DFT results

Calculations on a Tl_In center in In2N3Ti5 (R-3m) (1 in 8) with r2SCAN+rVV10+SOC (remark: doubtful: it includes the strain energy of another functional's geometry) yield a substitution energy of 0.5 eV.
Calculations on a neutral Co vacancy in MgZrCo4 (F-43m) (24-atom cell) with PBEsol+DMFT yield a largest lasting moment of a d shell in the paramagnet of 0.515 μB and a largest instantaneous moment of a d shell of 1.516 μB.
Calculations on a neutral Ca vacancy (next to 7 Au, 4 Ca and 5 Si) in Ca4Au5Si3 (Cm) (36-atom cell) with r2SCAN+SOC (remark: doubtful: the average over energy may be far from the value at the Fermi level itself, and can even change the other way) yield a density of states within about 0.4 eV of the Fermi level of 0.341 states/eV per atom.
Calculations on Cd4MgSe2Te3 (Cm) with DFT-r2SCAN yield an energy of formation of -0.7 eV per atom.
Calculations on La5PSe4 (I4/mmm) with DFT-r2SCAN yield a volume of 28 Å³ per atom.
Calculations on the (0001) surface plane of MnNi3 (P63/mmc) (4.0 Å film) with MEAM (force field) yield a surface energy of 1.5 J/m².
With DFT-r2SCAN, we obtain for a Ga_B center in AlBNP (Pmc21) (1 in 8) a lattice constant a of 3.264 Å, a lattice constant b of 5.748 Å, a lattice constant c of 5.100 Å, a mean distance from the doped site to its 2 nearest neighbours of 1.962 Å and a change in volume per atom of 3.338 %.
With rVV10, we obtain for TaPdTe2 (P21/c) a bulk modulus of 43 GPa.
With DFT-PBEsol, we obtain for the (100) surface plane of Co2Hf2In (P4/mbm) (7.1 Å film) a work function of 3.8 eV.
With DFT-PBEsol, we obtain for the (100) surface plane of IrV5 (Cmmm) (4.3 Å film) a density of states within about 0.2 eV of the Fermi level of 1.421 states/eV per atom.
Calculations on AlInO2Sr6 (Fm-3m) with rSCAN yield a density of states within about 0.4 eV of the Fermi level of 0.654 states/eV per atom.
With DFT-PBEsol, we obtain for the (010) surface plane of CV3 (Cmcm) (12.6 Å film) a density of states within about 0.2 eV of the Fermi level of 0.891 states/eV per atom.